Simulation summary

[optB88-vdW] Zr4Se2Te3S3 [Cm] (remark: doubtful: it includes the strain energy of another functional's geometry): alloy formation enthalpy from the Pm parent compounds Zr2SeTe3 and Zr2SeS3 = 14.26 meV/atom
[LAK] Zr2SeTe2S [Cm] (remark: doubtful: it includes the strain energy of another functional's geometry): alloy formation enthalpy from the Pm parent compounds Zr2SeTe3 and Zr2SeS3 = -1.483 meV/atom